Simulation summary

[r2SCAN] titanium silicocarbide [P6_3/mmc, no. 194]: frequency of the lowest-lying optical mode = 92 cm^-1, ω_max(Γ) without LO-TO splitting = 684 cm^-1, RMS phonon frequency = 408 cm^-1 [measured: highest zone-centre phonon 678 cm⁻¹ (highest Raman-active mode, A1g, Raman spectroscopy)]
[r2SCAN+D3] dibarium nitride [R-3m, no. 166]: hyperbolic window width ΔE = 0.32 eV, C* (CIE L*C*h) = 5, L* colour parameter = 60, CIELAB red–green component = -4, b* component in CIE L*a*b* color space = -3, smallest principal plasma frequency ħω_p = 0.69 eV
[r2SCAN, of the electrons alone, at long wavelengths] rubidium calcium carbonate fluoride [P-6m2, no. 187]: refractive index n = 1.546, n_max − n_min = 0.112
[r2SCAN+rVV10] Ga1 Na2 Te4 Tl1 [I-42m, no. 121]: formation energy per atom = -0.61 eV per atom
[HSE06] chalcopyrite-type ZGP: theoretical direct band gap = 2.06 eV, mass density = 4.13 g/cm^3, signed distance to the hull of all other phases (positive above) = -36 meV/atom [measured: smallest direct gap 2.37 eV (chalcopyrite, 300 K, A transition, pseudodirect material), density 4.17 g/cm³ (chalcopyrite)]
[r2SCAN+rVV10] SbIO6 [Pn-3]: atomic volume = 12.1 Å3/atom
[r2SCAN] Re2AlSi [P4mm]: mass density = 12.99 g/cm^3, cohesive energy = 6.12 eV per atom, electronic DOS g(E_F) = 0.34 per eV per atom
[r2SCAN+rVV10] Cd1 Mo1 Ti2 [Fm-3m, no. 225]: theoretical E_gap = 0.00 eV
[r2SCAN] Ba1 I8 Ra3 [Pm-3m, no. 221]: high-frequency dielectric constant ε_∞ = 3.49
[r2SCAN] Rb1 S4 Sc1 Zn2 [P-3m1, no. 164], temperature: 300: largest eigenvalue of κ_lat (r2SCAN, phonon BTE, T = 300 K) = 7.09 W m-1 K-1, minimum over directions of the r2SCAN lattice thermal conductivity (LTC) at room temperature = 3.67 W m-1 K-1, κ_ph anisotropy (most conductive over least conductive direction) at room temperature in r2SCAN = 1.9, average lattice thermal conductivity κ_L at room temperature without isotope scattering (Boltzmann transport equation, r2SCAN) = 6.07 W m-1 K-1, mean relative phonon linewidth at room temperature (r2SCAN) = 1.8 %, fractional contribution of intermode tunnelling to κ_ph at room temperature from the phonon Boltzmann equation in r2SCAN = 2 %
[HSE06] F4 Hg2 Mg1 [I4mm, no. 107]: theoretical E_gap = 2.62 eV
[PBEsol, at 300 K with vibrations] C1 O1 Y2 [R-3m, no. 166]: V(300 K) from PBEsol including phonons = 15.07 Å3/atom